When H2O adsorbed on Si-terminated Mo3Si(110) precovered with 11.8 O per nm² (surface cell area 1.35 nm²) is calculated with rev-vdW-DF2 (remark: the surface itself rearranges; an adsorbed state may be short-lived; the layer has a lower arrangement that the search missed), the shortest bond from adsorbate O to surface Si is 1.88 Å and the longest O-H bond length within the adsorbate is 1.04 Å.